DFT results

We ran DFT-r2SCAN on HZO (Cmmm, no. 65) and found that its E − E(I41/a) is 12.10 meV atom⁻¹.